Calculated properties

compound	space group	method	bulk modulus [GPa]
Ag1 Hg1 I1 S1	P212121	r2SCAN+rVV10	27
RaTaO3	Pm-3m	r2SCAN	191
H2 La1 N1 Ni1	P4/mmm	r2SCAN	136
K5LaBi4Te10	I41/a	r2SCAN+rVV10	32
As1 Hf2	Pnnm	r2SCAN	143
Ca1 Os6 Ru45 W4	P-6m2	r2SCAN	328
Pd6Zn2B	Fm-3m	r2SCAN	169
O15 Ti6 W1	P21/m	r2SCAN+rVV10	138
C2 Hf3 P2	P-3m1	r2SCAN	180
orthorhombic Y2W3O12	Pbcn	r2SCAN	34
Be2 F6 Mg1	C2/c	r2SCAN	12
Ba4 H24 K5 Li3 Mg4	R3m	r2SCAN	28
Mn1 O5 Te1	P21/c	r2SCAN+U	148
MgGe2SeCl4	P3m1	r2SCAN	14
Ge4 Pt1 Rh1	P4/mmm	r2SCAN	137
KBa7Hf4Ta4O24	P-43m	r2SCAN	183
Ir3 Ni7	C2/m	r2SCAN	247
SrGe(BO3)2	R-3	r2SCAN+rVV10	137
Al2 C1 S1	C222	r2SCAN	122
Sc3GaAs4	P-43m	r2SCAN	62
O9 Sr4 Ta2	P21/c	r2SCAN	120
Ca1 O11 Ta4	P6322	r2SCAN	189
S2 Ta1	P63/mmc	r2SCAN	40
In2 O12 W3	P213	PBEsol	40